First-principles data

According to HSE06 with spin–orbit coupling, MgCuP (magnesium copper phosphide) [Pnma] has an intrinsic σ/τ at 300 K of 0.00018 ×10¹⁸ per Ω m s, an intrinsic σ/τ at 600 K of 0.057 ×10¹⁸ per Ω m s and an intrinsic σ/τ at 900 K of 0.49 ×10¹⁸ per Ω m s.
According to r²SCAN, Sr3SeO6 [P21/c] (at 300 K) has a cutoff frequency for 50% of the phonon heat transport in 100 nm grains of 66 1/cm and a cutoff frequency for 90% of the phonon heat transport in 100 nm grains of 229 1/cm.
According to r²SCAN with spin–orbit coupling, holes in Ge3Se2S [C2/m] (remark: The undoped crystal's own electrons and holes change the coefficient by 10 μV/K or more up to 10¹⁸ per cm³ at 300 K, up to 10¹⁹ at 600 K and up to 10¹⁹ at 900 K, and the second set's often at heavier doping and lower temperature too. Those values hang on the gap, and on giving electrons and holes the same relaxation time. r2SCAN can close a real gap. HSE06 gives these bands a gap of 0.15 eV) has a Seebeck coefficient at 300 K and a carrier concentration of 1e+18 cm⁻³ of 105 μV/K, a Seebeck coefficient at 300 K and a carrier concentration of 1e+19 cm⁻³ of 83 μV/K and a Seebeck coefficient at 300 K and a carrier concentration of 1e+20 cm⁻³ of 39 μV/K.
At the r²SCAN level, Eu5Ru2O12 (europium ruthenium oxide) [C2/m] (T = 300 K) shows a cutoff frequency for 50% of the phonon heat transport in 100 nm grains of 77 1/cm and a cutoff frequency for 90% of the phonon heat transport in 100 nm grains of 258 1/cm.
According to r²SCAN, BiAl2S4 (bismuth aluminum sulfide) [P4/nnc] has a pressure shift rate of the highest-frequency vibrational mode of 7.2 cm-1/GPa, a mode gamma of the highest-energy phonon of 0.32, a minimum mode Grüneisen parameter γ_min (ω ≥ 50 cm-1) of -0.2 and an elastic bulk modulus of 24 GPa.
According to r²SCAN with spin–orbit coupling, BaMg4Si3 (barium magnesium silicide) [P4/mmm] (remark: The undoped crystal's own electrons and holes change the coefficient by 10 μV/K or more up to 10²¹ per cm³ at 300 K, up to 10²¹ at 600 K and up to 10²¹ at 900 K, and the second set's often at heavier doping and lower temperature too. Those values hang on the overlap, and on giving electrons and holes the same relaxation time. r2SCAN can close a real gap. HSE06 gives these bands no gap) has a S_undoped(300 K) with DOS scattering of -24 μV/K, a S_undoped(600 K) with DOS scattering of -56 μV/K and a S_undoped(900 K) with DOS scattering of -57 μV/K.
At the r²SCAN+rVV10 level, Ba3SrBi2S [Immm] (remark: has imaginary modes) shows a largest imaginary phonon frequency of -32 1/cm, a phonon cutoff frequency of 318 1/cm and a frequency of the highest longitudinal optical (LO) mode at the Γ point of 317 1/cm.
According to r²SCAN with spin–orbit coupling, conduction electrons in Cu3Se2Te2V [Cmm2] (remark: The undoped crystal's own electrons and holes change the coefficient by 10 μV/K or more up to 10¹⁸ per cm³ at 600 K and up to 10²⁰ at 900 K, and the second set's often at heavier doping and lower temperature too. Those values, of which some even have their sign reversed, hang on the gap, and on giving electrons and holes the same relaxation time. r2SCAN usually makes a gap too narrow) has a Seebeck coefficient at 900 K and a carrier concentration of 1e+18 cm⁻³ of 270 μV/K, a Seebeck coefficient at 900 K and a carrier concentration of 1e+19 cm⁻³ of -46 μV/K, a Seebeck coefficient at 900 K and a carrier concentration of 1e+20 cm⁻³ of -424 μV/K and a Seebeck coefficient at 900 K and a carrier concentration of 1e+21 cm⁻³ of -248 μV/K.
At the r²SCAN level, ClFYb [P4/nmm] shows a low-frequency dielectric constant of 9.
At the r²SCAN with spin–orbit coupling level, electrons in GeSb2Se4 [R-3m] (remark: The undoped crystal's own electrons and holes change the coefficient by 10 μV/K or more up to 10¹⁹ per cm³ at 600 K and up to 10¹⁹ at 900 K, and the second set's often at heavier doping and lower temperature too. Those values, of which some even have their sign reversed, hang on the gap, and on giving electrons and holes the same relaxation time. r2SCAN usually makes a gap too narrow. HSE06 gives these bands a gap of 0.30 eV) shows a Seebeck coefficient at 300 K and a carrier concentration of 1e+18 cm⁻³ of -279 μV/K, a Seebeck coefficient at 300 K and a carrier concentration of 1e+19 cm⁻³ of -130 μV/K and a Seebeck coefficient at 300 K and a carrier concentration of 1e+20 cm⁻³ of -59 μV/K.
According to r²SCAN with spin–orbit coupling, conduction electrons in Bi2OS2 [P4/nmm] (remark: The undoped crystal's own electrons and holes change the coefficient by 10 μV/K or more up to 10¹⁸ per cm³ at 600 K and up to 10¹⁹ at 900 K, and the second set's often at heavier doping and lower temperature too. Those values hang on the gap, and on giving electrons and holes the same relaxation time. r2SCAN usually makes a gap too narrow. HSE06 gives these bands a gap of 0.64 eV) has a Seebeck coefficient at 300 K and a carrier concentration of 1e+18 cm⁻³ of -470 μV/K, a Seebeck coefficient at 300 K and a carrier concentration of 1e+19 cm⁻³ of -272 μV/K, a Seebeck coefficient at 300 K and a carrier concentration of 1e+20 cm⁻³ of -90 μV/K and a Seebeck coefficient at 300 K and a carrier concentration of 1e+21 cm⁻³ of -19 μV/K.
At the r²SCAN level, sperrylite (As2Pt) (T = 600 K) shows a cubic force at classical thermal amplitudes (% of harmonic) of 16, a four-phonon scattering as a percentage of all scattering of heat-carrying phonons of 5 and a Wigner coherence term as a percentage of total κL of 1.